DFT results

bare (0001)-oriented ruthenium surface, C atom (bonded to 3 H and N, and to Ru of the surface; one of 2 alike) of intact adsorbed Ta(NMe2)5, 0.99 nm⁻² coverage by r²SCAN ΔSCF on r²SCAN+rVV10 geometries (remark: not checked against measurements; at best metastable, as a reacted form is lower) => core-level C 1s binding-energy shift (relative to C bonded to 3 H and N in gaseous Ta(NMe2)5, after adding the adsorbate-free surface's work function) -0.47 eV
bare (010) surface of NiSi (space group Pnma, b < a and b < c), C atom (bonded to 3 F, and to Si of the surface) of intact adsorbed CF3, 0.89 nm⁻² coverage by r²SCAN ΔSCF on r²SCAN+rVV10 geometries (remark: not checked against measurements; the thin slab distorts; the surface is metastable, as it has a lower form; at best metastable, as a reacted form is lower) => core-level C 1s binding-energy shift (relative to C bonded to 4 H in gaseous CH4, after adding the adsorbate-free surface's work function) 4.10 eV, initial-state part of the C 1s shift (relative to C bonded to 4 H in gaseous CH4, after adding the adsorbate-free surface's work function) 6.99 eV, final-state (screening) part of the C 1s shift (relative to C bonded to 4 H in gaseous CH4, after adding the adsorbate-free surface's work function) -2.89 eV